Simulation summary

Formula; Case; Functional; Remark; Initial-state O 1s core-level binding energy shift relative to the O average in the defect-free film [eV]; Initial-state O 1s core-level binding energy shift relative to the same atom in the defect-free structure [eV]
InGaZnO₄ (amorphous, quench rate = 3 K/ps); "O atom (bonded to 2 In and 1 Ga; 3.52 Å from the defect) at interstitial H (charge +1; as a hydroxyl; nearest metals Zn at 2.6 Å, Ga at 2.6 Å, Zn at 2.7 Å, In at 2.8 Å and In at 3.2 Å)"; r2SCAN; "not checked against measurements; a learned potential made the glass; includes a lasting rearrangement of the glass; without the cell's charged background, about 0.2 eV higher per unit of positive charge; with the core hole its sign may differ"; 0.01; -0.03